| Compound | Space group | System | Functional | Result | expt. |
|---|---|---|---|---|---|
| theta-Al2O3 | - | under biaxial strain of +1% in the (001) plane | PBEsol | softest optical mode frequency at q = 0 (negative if unstable) 186.5 cm^-1; ⟨ε_∞⟩ 3.210; n_∞ (orientational average) 1.792 | unstrained Al2O3 (phase not stated): electronic permittivity = 3.13, refractive index = 1.76 (at 760 nm) |
| LaInAlGe2 (lanthanum indium aluminum germanide) | P3m1 | - | PET-OMAD-S (machine-learned potential) | softest optical mode frequency at q = 0 (negative if unstable) 75.43 cm^-1 | - |
| RbCrSe2 | I-4m2 | - | PBEsol | softest optical mode frequency at q = 0 (negative if unstable) 75.21 cm^-1 | - |
| VMnFeSn | F-43m | - | optPBE-vdW | softest optical mode frequency at q = 0 (negative if unstable) 152.5 cm^-1 | - |